{"compound": "4H-SiC", "space_group": "P63mc", "system": "Mg-vacancy pair (Mg_Si–V_C), hk configuration, C(h) and Si(k) sites, total magnetic moment 0 μ_B for q = 0 and 1 μ_B for q = -1", "method": "DD-r2SCAN", "transition level above valence band (0/-1) [eV]": 2.35, "transition level below conduction band (0/-1) [eV]": 1.16}
{"compound": "surface reaction SiH4(ads) + Cl(ads) → SiH3(ads) + HCl(ads) on W(110)", "method": "optB88-vdW//rev-vdW-DF2", "remark": "the same calculation in rev-vdW-DF2 missed its lab check; only an estimate, as no saddle converged", "activation barrier from the separately adsorbed reactants [eV]": 2.08}
{"compound": "CoSi", "space_group": "P213", "system": "suspended (100)-oriented film, 2.41 nm in thickness,, 44 atomic layers, both surfaces Co/Si-terminated and cleaved 0.87 Å above the next Co/Si layer", "method": "PBEsol on rescaled r2SCAN geometries", "remark": "this method missed its lab check on elements' work functions", "work function [eV]": 4.61}
{"compound": "formation of the PH3⁺/Ru(CO)⁻ ion pair in electron collisions with free Ru(CO)(PH3) molecules", "method": "B2GP-PLYP-D3(BJ)//ωB97X-D3(BJ)", "remark": "not checked against measurements; a ground state's spin is unsure; spin-contaminated", "thermochemical threshold energy at 0 K [eV]": 9.99}
{"compound": "dissociative electron attachment to gas-phase CoH(CO)2 yielding H⁻ and Co(CO)2", "method": "CCSD(T)//ωB97X-D3(BJ)", "remark": "not checked against measurements", "thermochemical threshold energy at 0 K [eV]": 1.27}
{"compound": "interstitial C near the interface of SiO2 on the polar faces of 4H-SiC", "system": "0.5 Å deep in the 4H-SiC from interface 1, Si face (0001) in contact with SiO2, bonds to 2 C + 1 Si in charge state +2, to 1 C + 3 Si in charge state -2", "method": "HSE06", "remark": "one site in one model; a lower state of another sort isn't counted; this method missed its lab check", "effective correlation energy U (charge 0) [eV]": 1.06}
{"compound": "InGaZnO4 in a low-density amorphous state at 5.53 g/cm³", "system": "Zn atom (bonded to 4 O; 2.46 Å from the defect) at interstitial H (charge -1; as a hydroxyl; nearest metals Zn at 2.4 Å, Zn at 2.5 Å, Zn at 2.7 Å, In at 3.2 Å and Ga at 3.3 Å)", "method": "HSE06 on r2SCAN geometries", "remark": "such values missed their lab check; a learned potential made the glass; it may ionize in a larger cell; metals trap two of the electrons, and in HSE06 such forms are almost never as stable as charge +1; includes a lasting rearrangement of the glass", "quadrupole coupling C_Q of ⁶⁷Zn [MHz]": 38.4}
{"compound": "D019 Al3Y", "method": "PBEsol + Boltzmann transport", "remark": "the same calculation in r2SCAN missed its lab check", "electron mean free path at 295 K, as ρλ over the phonon-limited resistivity (along a) [nm]": 9.45, "electron mean free path at 295 K, as ρλ over the phonon-limited resistivity (along c) [nm]": 9.53, "current-weighted electron mean free path at 295 K (along a) [nm]": 10.3, "current-weighted electron mean free path at 295 K (along c) [nm]": 10.4}